AgHg2InSe4 (I-42m) by PBEsol -> formation energy per atom -0.29 eV atom⁻¹
LaTi$_3$ (P$\bar{6}$m2, No. 187) by SevenNet-l3i5 (machine-learned potential) -> formation energy per atom 0.22 eV atom⁻¹
MoCo4Al3 (P4/mmm) by HSE06 -> bulk modulus K 108 GPa
ordered BeSn$_{0.5}$Si$_{0.5}$P$_2$ (I$\bar{4}$, No. 82), +3% (001) biaxial strain, out-of-plane dimension fixed by PBEsol -> lowest zone-center optical phonon frequency (negative if imaginary) 132.4 cm-1
Y$_3$Ru$_2$Au (P4/mmm, No. 123), uniaxially strained by -1.5% along [100] by HSE06 -> calculated band gap 0.00 eV
CaLuTeSe (R3m, No. 160) by PET-OMat-S (machine-learned potential) -> bulk modulus K 54 GPa
Ta$_2$CrIr (P4/mmm, No. 123) by r2SCAN -> unit-cell parameter a 3.136 Å, c-axis length 6.244 Å, calculated density 16.39 g/cm^3, average distance from each atom to its closest neighbor 2.687 Å, min. Ta–1NN distance 2.662 Å, first-shell Ta bond distance (max.) 3.299 Å
AgHg2Cu3 (P-3m1) by r2SCAN (remark: without LO-TO splitting) -> top zone-centre optical mode 162 cm-1
ordered RbAgSe$_{0.5}$Te$_{0.5}$ (P$\bar{6}$m2, No. 187) by HSE06 -> calculated smallest valence-to-conduction band gap at the same k-point 0.696 eV
Ti$_3$InN (Pm$\bar{3}$m, No. 221), (001) in-plane biaxial strain of -2% by r2SCAN (remark: doubtful) -> elastic strain energy -4.388 meV per atom
AgSn$_3$ (P4/mmm, No. 123) by PET-OMat-S (machine-learned potential) -> cell volume per atom 25.1 Å³ per atom
Nb$_2$Mn (I4/mcm, No. 140) by r2SCAN+rVV10 -> total magnetic moment per atom 0.48 μ_B/atom
Ti3ZnC2 (P63/mmc) by PET-MAD-S 1.6 (machine-learned potential) -> lowest zone-center optical phonon frequency (negative if imaginary) 58.23 cm-1
Au5Al3 (Cmmm) by PET-OMat-S (machine-learned potential) (remark: doubtful: it relaxed to a cell whose proportions differ from the given one's by over 8%) -> Voigt–Reuss–Hill shear modulus 8.01 GPa, Hill Young's modulus E$_H$ 23.48 GPa, Poisson's ratio (Voigt–Reuss–Hill average) 0.467, polycrystalline longitudinal sound velocity 3.132 km s⁻¹, shear sound speed (polycrystalline) 0.782 km s⁻¹, θ$_D$ from the mean sound velocity 103.6 K
Ti6HfAl (P-6m2), +0.5% biaxial strain in the (0001) plane by r2SCAN (remark: without LO-TO splitting) -> top zone-centre optical mode 279 cm-1
Sr$_4$Ta$_2$O$_9$ (P6$_3$/m, No. 176), same cell size and shape as Ca$_4$Ta$_2$O$_9$ by HSE06 (remark: without LO-TO splitting) -> top zone-centre optical mode 909 cm-1
Ba3GaO5 (I4/mcm) by PBEsol -> cell volume per atom 16.7 Å³ per atom
gamma-TiAl (P4/mmm, No. 123) by GAM -> near-Fermi-level density of states (DOS, window half-width ≈ 0.2 eV) 0.920 states/eV per atom, Fermi velocity averaged over the Fermi surface 3.624 10⁵ m/s
BeZnTe$_2$ (R3m, No. 160), (0001) in-plane biaxial strain of +3% by r2SCAN -> elastic strain energy 15.89 meV per atom, avg. in-plane stress (+ = tension) 3.188 GPa
MoSi$_2$ (P4/mmm, No. 123), same cell size and shape as FeSi$_2$ by LDA -> calculated band gap 0.00 eV
RuIrGa$_2$ (P4/mmm, No. 123) by r2SCAN -> cell volume per atom 13.6 Å³ per atom
Na$_3$HCl$_2$ (P$\bar{3}$m1, No. 164) by PBEsol -> bulk modulus K 24 GPa
MoPd$_5$ (P$\bar{6}$2m, No. 189) by PBEsol -> near-Fermi-level density of states (DOS, window half-width ≈ 0.2 eV) 0.983 states/eV per atom, Voigt–Reuss–Hill shear modulus 65.36 GPa, Hill Young's modulus E$_H$ 179.1 GPa, elastic stiffness constant C$_{11}$ 341.2 GPa, elastic stiffness constant C$_{12}$ 184.6 GPa, elastic stiffness constant C$_{13}$ 155.2 GPa
RbAuC$_2$ (P4/mmm, No. 123), uniaxially strained by -3% along [001] by HSE06 -> calculated smallest valence-to-conduction band gap at the same k-point 2.811 eV